BEEF-vdW predicts that niobium titanium carbide (Nb2Ti3C5) (space group R-3m, No. 166) has a DOS within ~0.4 eV of EF of 0.305 states/eV per atom. DFT-PBEsol gives ScAsTe (100) (space group P4/nmm, No. 129) (5.8 Å film) a DOS within ~0.2 eV of EF of 0.636 states/eV per atom.